DFT results

- one adsorbed Pt atom on a (100)-oriented Cu substrate compressed by 1.5% along both in-plane directions: r2SCAN+rVV10 adatom–Cu bond length (shortest) at the most stable site 2.44 Å, height above the topmost atom of the clean surface at the most stable adsorption site 1.69 Å, Bader charge at the most stable site -0.55 e, absolute Hirshfeld spin moment of the adatom at its most stable site 0.00 Bohr magnetons